We ran HSE06 on SrSnTi2O6 (R3) and found that its ΔE_f is -2.8 eV atom⁻¹.

We ran PBEsol+D3 on C18H12N2Te2 (C2) (remark: doubtful: it includes the strain energy of another functional's geometry) and found that its ΔE_f is 0.2 eV atom⁻¹.

When ordered Cd₀.₄Hg₀.₆Se (I4̄m2) is calculated with LDA (remark: doubtful: it includes the strain energy of another functional's geometry), the ΔE_f is -0.3 eV atom⁻¹.

When As1 La4 P2 Se1 (P2/m) is calculated with MACE-MPA-0 (machine-learned potential), the ΔE_f is -1.8 eV atom⁻¹.

When Sb3 Se4 (P6₃/m) is calculated with PET-OMat-S (machine-learned potential), the ΔE_f is -0.1 eV atom⁻¹.

When Ge1 I6 Mn2 (C2/m) is calculated with rVV10, the ΔE_f is -0.7 eV atom⁻¹.

When Ag2 Au1 Se2 (C2/m) is calculated with PBEsol, the ΔE_f is 0.0 eV atom⁻¹.

We ran r²SCAN on PbGe2Se3 (P21/m) (remark: doubtful: it includes the strain energy of another functional's geometry) and found that its ΔE_f is -0.2 eV atom⁻¹.

We ran LDA+SOC on KLaBr4 (P4/mmm) and found that its ΔE_f is -2.2 eV atom⁻¹.

When ZnGa2GeO6 (P-6m2) is calculated with LDA, the ΔE_f is -1.7 eV atom⁻¹.

We ran LDA on Ir1 Sr2 Zn1 (P2₁/m) (remark: doubtful: it includes the strain energy of another functional's geometry) and found that its ΔE_f is -0.2 eV atom⁻¹.

When Sb2 Sr1 V1 (R3̄m) is calculated with r²SCAN, the ΔE_f is -0.5 eV atom⁻¹.

We ran PBEsol on Zr2NiSi2 (Immm) and found that its ΔE_f is -1.0 eV atom⁻¹.

We ran r²SCAN on Al1 N4 Ti4 (I4/m) and found that its ΔE_f is -1.6 eV atom⁻¹.

When La2 Ni3 Sb4 Zn1 (P4̄m2) is calculated with MACE-MPA-0 (machine-learned potential), the ΔE_f is -0.6 eV atom⁻¹.

When Cr5 Mo2 (I4/mmm) is calculated with PET-OMat-S (machine-learned potential), the ΔE_f is 0.1 eV atom⁻¹.